Simulation summary

Task: estimate the PET-OMAD-S (machine-learned potential) result for Cu₂SiS₂Se (No. 44).
Answer: volume 18.1 Å³ per atom

Q: What does PBEsol give for ZnNiY₂ (No. 11)?
A: The volume is 20.8 Å³ per atom.

Task: estimate the r2SCAN result for W2Mo2CrC5 (Amm2).
Answer: volume 10.0 Å³ per atom

Q: What does rev-vdW-DF2 give for Re₃Ge (No. 223)?
A: The volume is 14.9 Å³ per atom.

Task: estimate the r2SCAN+D3(BJ) result for carbonyl sulphide (No. 160) (0.5 GPa).
Answer: volume 19.6 Å³ per atom

Q: What does rVV10 give for PbH₃BrClF (No. 62) (4 GPa)?
A: The volume is 15.8 Å³ per atom.

Q: What does r2SCAN give for Zn₂AuCdY₄ (No. 25) ((100) in-plane biaxial strain of +1.5%)?
A: The volume is 23.9 Å³ per atom.

Q: What does r2SCAN+SOC give for In3Ag2Co2Sb3 (P3m1) (at 4 GPa)?
A: The volume is 20.3 Å³ per atom.

Q: What does r2SCAN give for ReCs₂F₂I₄ (No. 139) (remark: doubtful)?
A: The volume is 40.0 Å³ per atom.

Q: What does PBEsol give for HgSr₂AsSb (No. 36) ((001) in-plane biaxial strain of -0.5%)?
A: The volume is 30.1 Å³ per atom.

Task: estimate the r2SCAN result for Ti₄CuMg₃N₈ (No. 1).
Answer: volume 11.3 Å³ per atom

Task: estimate the LDA result for SnMgLi₂Se₄ (No. 82).
Answer: volume 24.8 Å³ per atom

Task: estimate the CHGNet 0.3.0+D3(BJ) (machine-learned potential) result for C6H4ClNO (P21) (-1% biaxial strain in the (100) plane) (remark: doubtful: it relaxed to a cell whose proportions differ from the given one's by over 8%).
Answer: volume 10.8 Å³ per atom

Q: What does PET-OMat-S (machine-learned potential) give for Ni₆PtPd₃ (No. 6) (Pm configuration, 54% heteroatomic pairs)?
A: The volume is 12.8 Å³ per atom.

Q: What does WC give for Al₂Ir₂Fe₂CrTi (No. 115) (remark: not the ground state)?
A: The volume is 12.8 Å³ per atom.

Q: What does SOGGA give for Co₄Y₂Si₃P (No. 99) (AFM, alternating (101) planes)?
A: The volume is 13.8 Å³ per atom.